With DD-PBE0 on HSE06 geometries, we obtain for a Ti interstitial defect (Ti_i) in cubic gallium arsenide (charge +1, spin 3/2, about Td symmetry, nucleus: As with 4 Ga at 2.39 to 2.46 Å, 5.02 Å from the atom with the most spin, mean of 4 alike) a ⁷⁵As nuclear quadrupole coupling constant of 36.0 MHz and a net unpaired spin inside the atomic Voronoi polyhedron of -0.002 electrons.